Crystal, Symmetry, Case, Method, Remark, Result
Hg4Ag5P8Cl5, C2/m, "neutral Cu interstitial, 44-atom supercell, referenced to the pure elements", SevenNet-l3i5 (machine-learned potential), -, formation enthalpy 0.3 eV
Pb2Ti6O, P-3m1, "Sn substituting for Pb, 1 of 6 replaced", PBEsol+DMFT, -, maximum PM-phase persistent d-shell moment 0.326 Bohr magnetons; max. instantaneous d moment 1.679 Bohr magnetons
AlGaSSe2, Cc, "(010) surface, t_film = 23.0 Å", PET-OMAD-S (machine-learned potential), -, E_surf 0.4 J/m^2
Al8Ga3InAs12, Cm, -, HSE06 hybrid DFT, -, direction-averaged hole mass mh (harmonic mean) 0.218 m₀
Sc4C2F, R-3m, -, HSE06 hybrid DFT, -, computed energy gap 0.0 eV
Sn7Ru3, Im-3m, "Al substituting for Sn (7-fold site), 1 of 28 replaced", HSE06 hybrid DFT, -, computed energy gap between occupied and unoccupied states 0.000 eV
GaZn3Ag12, P4/mmm, "neutral Zn-on-Ag antisite (site 1 of 5), supercell of 32 atoms", r2SCAN meta-GGA, -, mean outward NN displacement Δr around the defect -0.034 Å; greatest distance moved by any host atom 0.056 Å
Rb2LiRhBr6, P-3m1, "(11-20) surface, 10.9 Å film", DFT (PBEsol), -, computed minimum direct energy gap 1.142 eV
Bi2MgBa2, Cmc2_1, "(110) surface, t_film = 14.4 Å", DFT (PBEsol), -, E_surf 0.7 J/m^2
Ga3PdRh2Sc3, P-62m, -, r2SCAN meta-GGA, -, unit-cell edge length a 7.190 Å; lattice parameter c 3.382 Å; crystallographic density Dx 7.198 g cm⁻³; average nearest-neighbor distance 2.662 Å; min. internuclear distance 2.592 Å
KH3Cu2S2O10, C2/m, "Au substituting for Cu, 1 of 4 replaced", DSH, doubtful, computed largest eigenvalue gap in the neighborhood of the Fermi level 4.369 eV
TiCuNaF6, P312, -, DFT (PBEsol), -, mean atomic volume 12 Å³ per atom